First-principles data

crystal & system & theory & remark & result \\
\hline
amorphous HfO2 with 6.7 OH per nm² & reaction [C4H10O3Si]H* + HfCl4 → [C4H10O3Si]HfCl3* + HCl at a full inhibitor layer of butyltrihydroxysilane (bound by Si(nBu)(OH)3 + OH* → SiC4H11O3* + H2O; 4.2 per nm²), less one molecule per cell,, 1.19 nm² cell & rev-vdW-DF2//r²SCAN+rVV10 & not checked against measurements; one patch of a glass that a learned potential made; the reference layer relaxed to a lower form & reaction energy (from the separated reactants to the separated products) -0.10 eV \\
O-terminated TiN(111) (a complete O layer on the sites of the next N layer, H on a third of the O) carrying the product of O-H* + WCl$_{5}$ → O-WCl$_{4}$* + HCl & reaction WCl4* + H2 → WHCl3* + HCl, 0.93 nm² surface unit cell & optB88-vdW//r²SCAN+rVV10 & not checked against measurements; the precursor's own reaction is doubtful & reaction energy (from the separated reactants to the adsorbed products) 1.01 eV; reaction energy (from the separated reactants to the separated products) 1.36 eV; desorption energy of the gaseous product 0.35 eV \\